DFT results

PBEsol run on baddeleyite-type HfO2, As_O, net defect charge -1, arsenic shifted from the triply coordinated oxygen position on relaxation finished: interatomic distance between As and the closest of the hafnium atoms neighboring it or its unrelaxed position = 2.44 Å, radial force constant for the shortest As–Hf contact (counting Hf atoms neighbouring As or its unrelaxed site) = 11.4 eV/Å², interatomic distance from As to its 2nd nearest Hf among the neighbours of As and of its original site = 2.46 Å, longitudinal force constant between As and the 2nd nearest of the Hf atoms neighboring it or its starting site = 11.4 eV/Å², interatomic distance from As to its 3rd nearest Hf among the neighbours of As and of its original site = 2.65 Å, As–Hf bond-stretching force constant (3rd closest Hf atom among the neighbours of As and of its original site) = 4.7 eV/Å²